## Ti4NbGaTe2 (C2/m)
DFT (r2SCAN) results
heat of formation: -0.54 eV atom⁻¹

## tetragonal NbO₃Rb (I4/mmm)
DFT (r2SCAN) results
heat of formation: -2.62 eV atom⁻¹

## hexagonal NNaZn (P6₃mc)
DFT (r2SCAN) results
heat of formation: -0.09 eV atom⁻¹

## rhombohedral BH₇KN (R3m)
DFT-PBE results
heat of formation: -0.34 eV atom⁻¹

## monoclinic AlMn₂O₆Rb (C2/m)
r²SCAN+rVV10 results
heat of formation: -2.44 eV atom⁻¹

## triclinic BKS₆Si₂ (P1)
DFT (r2SCAN) results
heat of formation: -0.82 eV atom⁻¹

## orthorhombic F₄Mn₂OZn (Imm2)
r²SCAN+U results
heat of formation: -2.60 eV atom⁻¹

## rhombohedral FeO₆Ta₂ (R3)
DFT-PBE results
heat of formation: -2.38 eV atom⁻¹

## hexagonal Cs₂F₆Hf (P6₃mc)
DFT (r2SCAN) results
heat of formation: -3.71 eV atom⁻¹

## tetragonal B₂BeF₈ (I-42d)
DFT (r2SCAN) results
heat of formation: -3.10 eV atom⁻¹

## orthorhombic La₂N₅NbSi (Ima2)
DFT (r2SCAN) results
heat of formation: -1.53 eV atom⁻¹

## monoclinic FeGaK₂O₄ (Pc)
r²SCAN+U results
heat of formation: -1.93 eV atom⁻¹

## orthorhombic F₇Rh (Imm2)
DFT (r2SCAN) results
heat of formation: -1.06 eV atom⁻¹

## tetragonal Co₂Ge₃Se₈ (I-4)
DFT (r2SCAN) results
heat of formation: -0.30 eV atom⁻¹

## tetragonal CoIr₂Rh (P4/mmm)
DFT (r2SCAN) results
heat of formation: 0.02 eV atom⁻¹

## monoclinic AgO₃V (C2)
DFT-PBE results
heat of formation: -1.67 eV atom⁻¹

## tetragonal CoH₅Zr₂ (I4cm)
DFT-PBE results
heat of formation: -0.42 eV atom⁻¹

## monoclinic CdHg₄S₅ (C2)
DFT (r2SCAN) results
heat of formation: -0.31 eV atom⁻¹

## orthorhombic Br₃CdTl (Pnma)
r²SCAN+rVV10 results
heat of formation: -1.03 eV atom⁻¹

## tetragonal As₂EuRh₄Sb (P4/mmm)
DFT (r2SCAN) results
heat of formation: -0.73 eV atom⁻¹

## tetragonal F₄LiTi (I4₁md)
r²SCAN+U results
heat of formation: -3.51 eV atom⁻¹

## orthorhombic ClIN₂Ti₂ (Pmm2)
DFT (r2SCAN) results
heat of formation: -1.58 eV atom⁻¹

## rhombohedral CsLuSe₂ (R-3m)
DFT (r2SCAN) results
heat of formation: -1.95 eV atom⁻¹

## monoclinic NiSc₃Si₃ (C2/m)
DFT-PBE results
heat of formation: -0.87 eV atom⁻¹

## trigonal Co₂Ga₃Nb₃Ni₄ (P-3m1), spin polarisation off
DFT-PBE results
heat of formation: -0.31 eV atom⁻¹

## triclinic Fe₅Nb₂O₁₂ (P1)
r²SCAN+U results
heat of formation: -2.10 eV atom⁻¹

## monoclinic CsSbSe₄Sr (P2₁)
r²SCAN+rVV10 results
heat of formation: -1.16 eV atom⁻¹

## rhombohedral Li₆O₆ScY (R3)
DFT (r2SCAN) results
heat of formation: -2.63 eV atom⁻¹

## monoclinic AsCrCuO₅ (C2/c)
DFT (r2SCAN) results
heat of formation: -1.51 eV atom⁻¹

## rhombohedral CaCo₂Ni₇Y₂ (R-3m)
DFT (r2SCAN) results
heat of formation: -0.21 eV atom⁻¹

## monoclinic BaS₂ (C2/c)
r²SCAN+rVV10 results
heat of formation: -1.69 eV atom⁻¹

## cubic IrKO₃ (Fd-3m)
DFT-PBE results
heat of formation: -1.05 eV atom⁻¹